Computed values

[PBE+D3(BJ)] 3C-SiC(110), 9.2 Å film with H-terminated surfaces (remark: doubtful: it includes the strain energy of another functional's geometry): surface energy relative to the bulk and H2 molecules = 0.221 J/m²
[rSCAN] diamond-cubic Ge(110), 4.0 Å film with H-terminated surfaces (remark: doubtful: it includes the strain energy of another functional's geometry): surface energy relative to the bulk and H2 molecules = 0.314 J/m²
[DFT-r2SCAN] lonsdaleite (C) (space group #194), (10-11) face, 4.8 Å film with H-terminated surfaces (remark: doubtful: it includes the strain energy of another functional's geometry): surface energy relative to the bulk and H2 molecules = -0.948 J/m²
[DFT-PBE] trigonal ordered Sn0.25Ge0.75(11-20) (space group #156), 8.4 Å film with H-terminated surfaces: surface energy relative to the bulk and H2 molecules = 0.314 J/m²
[DFT-PBEsol] rhombohedral ordered Si0.5Ge0.5(11-20) (space group #166), 5.9 Å film with H-terminated surfaces: surface energy relative to the bulk and H2 molecules = 0.251 J/m²
[MACE-MPA-0 (machine-learned potential)] orthorhombic ordered Sn0.5Ge0.5(001) (space group #51), 6.2 Å film with H-terminated surfaces: surface energy relative to the bulk and H2 molecules = 0.700 J/m²
[revPBE] orthorhombic ordered Sn0.25Si0.75(010) (space group #42), 19.2 Å film with H-terminated surfaces (remark: doubtful: it includes the strain energy of another functional's geometry): surface energy relative to the bulk and H2 molecules = 0.348 J/m²
[DFT-PBEsol] α-Sn (space group Fd-3m), (111) surface, 11.3 Å film, hydrogen-capped: surface energy relative to the bulk and H2 molecules = 0.397 J/m²